- rhombohedral Bi2Se3 in R-3m: rev-vdW-DF2 calculated density 7.47 g cm⁻³, ΔE vs. competing phases -68 meV atom⁻¹; vs experiment: density = 7.4 g/cm³ (trigonal)
- FeCo2Sn3 in Pmma: r2SCAN formation energy 0.1 eV/atom
- NaZn₂GaTe₄ in I-42m, tetragonal: AMSET without the carriers' screening of phonons (r2SCAN's bands fitted to HSE06's, with spin-orbit coupling) POP share of the total hole scattering rate at 600 K (pure crystal) 95 %, p-type power factor anisotropy at 600 K (AMSET, best-axis peak over worst-axis value at the same doping) 1.0, (S²σ)_max for hole doping along the highest-PF axis (AMSET, T = 600 K) 10.5 μW/(cm K²), p-type conductivity at p = 10¹⁹ cm⁻³ and 600 K (AMSET) 23 S/cm, μ_h (p = 10¹⁹ cm⁻³, 600 K, AMSET) 14 cm²/(V s)
- ordered SrSe₀.₅S₀.₅ in R-3m, rhombohedral: r2SCAN+rVV10 r2SCAN-BTE phonon thermal conductivity at 300 K, maximised over all directions 8.53 W/mK